First-principles data

* SrCu2Al (space group P63/mmc): HSE06 hybrid DFT lowest q = 0 optical phonon frequency ν_opt (minus sign if imaginary) 44.10 cm^-1
* K2TlCl3 (space group Immm, No. 71), (100) biaxial strain, ε = +0.5%: TASK calculated energy band gap 5.9 eV
* Sc2GeTe (space group R3m, No. 160): PET-MAD-S 1.6 (machine-learned potential) volume 24 Å3/atom
* AgSc2AsSe2 (space group I-4m2, No. 119): BEEF-vdW electron effective mass m* 1.33 m_e